DFT results

Calculations on Cd6TeSe5 (No. 1) with r²SCAN (remark: doubtful: it includes the strain energy of another functional's geometry) yield a formation energy referenced to the P3121 phases of CdTe and CdSe of 9.140 meV/atom.